Calculated properties

Within DFT (PBEsol), wurtzite Al0.83Sc0.17N with Gd on 12.5% of the cation sites (stress-free, one quasi-random Al34Sc8Gd6N48 cell, lowest unconstrained path found for polarization reversal in 48 formula units) (remark: not checked against measurements) is found to have a ferroelectric switching barrier of 45.1 meV per formula unit.
polar o-ZrO₂ co-doped on the cation sublattice with Al (12.5%) and Ta (12.5%) (stress-free, one quasi-random Zr24Al4Ta4O64 cell, uniform polarization reversal with the polar and spacer layers swapping roles) was studied in r2SCAN+rVV10 (remark: not checked against measurements), where its ferroelectric switching barrier equals 23.4 meV per formula unit, its E_reversed − E_initial (dopants fixed in place) equals 3.2 meV per formula unit and its P_s along c (ΔP/2) equals 35.9 μC/cm2.
the polar Pca2₁ phase of Hf₀.₅Zr₀.₅O₂ with 6.25 cat.% Ti ((001) film at -1% biaxial strain, one quasi-random Hf15Zr15Ti2O64 cell, uniform polarization reversal with the polar and spacer layers swapping roles) was studied in HSE06 on r2SCAN+rVV10 geometries (remark: not checked against measurements), where its ferroelectric switching barrier equals 59.1 meV per formula unit.
Pca2₁ Hf₀.₅Zr₀.₅O₂ with 6.25% Gd on cation sites, compensated by vacancies on 1.56% of O sites ((001) film at +3% biaxial strain, one quasi-random Hf15Zr15Gd2O63 cell, uniform polarization reversal with oxygen crossing the cation planes, through Pbcm) was studied in DFT (LDA) (remark: not checked against measurements), where its ferroelectric switching barrier equals 138.6 meV per formula unit, its E_reversed − E_initial (dopants fixed in place) equals 4.9 meV per formula unit and its P_s along c (ΔP/2) equals 68.5 μC/cm2.
Within DFT (r2SCAN), boron-doped wurtzite AlN (8.33% of cation sites) with dopants filling consecutive basal planes in turn (stress-free, Al44B4N48 cell, lowest unconstrained path found for polarization reversal in 48 formula units) (remark: not checked against measurements) is found to have a ferroelectric switching barrier of 82.7 meV per formula unit.
Within HSE06 on r2SCAN+rVV10 geometries, polar orthorhombic (Pca21) ZrO2 with Ge on 12.5% of the cation sites, with the dopants filling adjacent cation planes in turn, normal to the polar phase's a axis (stress-free, Zr28Ge4O64 cell, uniform polarization reversal through the tetragonal structure) (remark: not checked against measurements) is found to have a ferroelectric switching barrier of 47.7 meV per formula unit.
Within DFT (r2SCAN), Pca2₁ ZrO₂ with 3.12% Mg on cation sites, compensated by vacancies on 1.56% of O sites ((111) film at -1% biaxial strain, one quasi-random Zr31MgO63 cell, uniform polarization reversal through the tetragonal structure) (remark: not checked against measurements) is found to have a ferroelectric switching barrier of 30.8 meV per formula unit, an E_reversed − E_initial (dopants fixed in place) of 9.1 meV per formula unit and a P_s along c (ΔP/2) of 49.2 μC/cm2.
Within r2SCAN+rVV10, boron-doped wurtzite AlN (25% of cation sites) with dopants filling consecutive basal planes in turn (stress-free, Al36B12N48 cell, lowest unconstrained path found for polarization reversal in 48 formula units) (remark: not checked against measurements) is found to have a ferroelectric switching barrier of 62.0 meV per formula unit.